Simulation summary

r²SCAN predicts that an O atom (bonded to 1 Ga and 2 Zn; 2.78 Å from the defect) at an O vacancy holding one H (charge -1; as H on metal; the missing O was bonded to 1 In, 1 Ga and 2 Zn; nearest metals Ga at 1.9 Å, In at 2.2 Å, Zn at 2.2 Å, Zn at 2.7 Å and Zn at 3.6 Å) in a-InGaZnO4 (cooling rate 270 K/ps) (remark: not checked against measurements; a learned potential made the glass; it may ionize in a larger cell; metals trap two of the electrons, and in HSE06 such forms are almost never as stable as charge +1; without the cell's charged background, about 0.2 eV higher per unit of positive charge; with the core hole its sign may differ) has an initial-state O 1s binding-energy shift (relative to its element's mean in the defect-free film) of -0.69 eV and an initial-state O 1s binding-energy shift (relative to the same atom without the defect) of -0.15 eV.